SrZnGa (P6_3/mmc, No. 194) by r2SCAN meta-GGA => magnetization M 0.00 Bohr magnetons per atom
MgSO3·5H2O (P1, No. 1) by r²SCAN+rVV10 => magnetization M 0.00 Bohr magnetons per atom
K2ZnF4 (I4/mmm, No. 139) by HSE06 hybrid DFT => magnetization M 0.00 Bohr magnetons per atom
KHBPO5 (P1, No. 1) by r2SCAN meta-GGA => magnetization M 0.00 Bohr magnetons per atom
HoPdBi (F-43m) by DFT (PBE) (remark: 4f moments left out) => magnetization M 0.00 Bohr magnetons per atom
MgAlF5 (Cm) by HSE06 hybrid DFT => magnetization M 0.00 Bohr magnetons per atom
NdFeRh3B (P6/mmm, No. 191) by r2SCAN meta-GGA (remark: 4f moments left out) => magnetization M 0.65 Bohr magnetons per atom
Bi2Si2O7 (P2_1/c, No. 14) by r2SCAN meta-GGA => magnetization M 0.00 Bohr magnetons per atom
TlLa2NbO6 (C2/m, No. 12) by HSE06 hybrid DFT => magnetization M 0.00 Bohr magnetons per atom
ThNF (Pmmn, No. 59) by HSE06 hybrid DFT => magnetization M 0.00 Bohr magnetons per atom
Ti2ZnIn (Fm-3m) by r2SCAN meta-GGA (remark: the magnetic order is undecided) => magnetization M 0.24 Bohr magnetons per atom
Ba3Al2Si4 (P-3m1, No. 164) by r2SCAN meta-GGA => magnetization M 0.00 Bohr magnetons per atom
NaMn2F6 (Cmmm, No. 65) by r²SCAN+U => magnetization M 0.00 Bohr magnetons per atom
C2NSCl2F (P2_12_12_1, No. 19) by r²SCAN+D4 => magnetization M 0.00 Bohr magnetons per atom
NaBaPt4Ga2 (P-6m2, No. 187) by r2SCAN meta-GGA => magnetization M 0.00 Bohr magnetons per atom
LiYSe2 (R-3m) by HSE06 hybrid DFT => magnetization M 0.00 Bohr magnetons per atom
Rb2CuF4 (I4/mmm) by r2SCAN meta-GGA => magnetization M 0.00 Bohr magnetons per atom
TlInSe2 (P6_3/mmc, No. 194) by r²SCAN+rVV10 => magnetization M 0.00 Bohr magnetons per atom
NaUOsO6 (P21) by r²SCAN+U => magnetization M 0.00 Bohr magnetons per atom
Ti2NbCu (P4/mmm) by DFT (PBE) => magnetization M 0.00 Bohr magnetons per atom
HgPdS2 (C2/m, No. 12) by r²SCAN+rVV10 => magnetization M 0.00 Bohr magnetons per atom
ZrMn4P2 (P42/mnm) by r2SCAN meta-GGA => magnetization M 0.00 Bohr magnetons per atom
Lu2Rh15In2 (R-3m, No. 166) by r2SCAN meta-GGA => magnetization M 0.00 Bohr magnetons per atom
MgCN2 (P4_2/mmc, No. 131) by DFT (PBE) => magnetization M 0.00 Bohr magnetons per atom
Ba2HfSe4 (I4/mmm, No. 139) by r2SCAN meta-GGA => magnetization M 0.00 Bohr magnetons per atom
CeCr2Si2C (P4/mmm) by r2SCAN meta-GGA => magnetization M 0.61 Bohr magnetons per atom
Cs4CuO4 (P-43m, No. 215) by r2SCAN meta-GGA => magnetization M 0.00 Bohr magnetons per atom
K2Os2O3F9 (R3, No. 146) by r²SCAN+rVV10 (remark: the magnetic order is undecided) => magnetization M 0.19 Bohr magnetons per atom
Ag2NO3 (I-42m) by optB86b-vdW => magnetization M 0.00 Bohr magnetons per atom
AgAlS2 (Pmn2_1, No. 31) by HSE06 hybrid DFT => magnetization M 0.00 Bohr magnetons per atom
(H3O)IO3 (R3c, No. 161) by r²SCAN+D4 => magnetization M 0.00 Bohr magnetons per atom
Sr2ZnF6 (I4/mmm, No. 139) by DFT (PBE) => magnetization M 0.00 Bohr magnetons per atom